First-principles data

r2SCAN+rVV10 predicts that tetragonal lithium borohydride (LiBH₄) in #137 has a calculated electronic band gap of 6.2 eV.

r2SCAN+D4 predicts that orthorhombic GeNCl in #31 has a net magnetic moment μ of 0.0 μ_B/atom.

r2SCAN+rVV10 predicts that LiTl2Br6 in P-1 has a ΔHf of -0.8 eV per atom.

r2SCAN+rVV10 predicts that orthorhombic YbAgSb in #62 has a ΔHf of -0.8 eV per atom.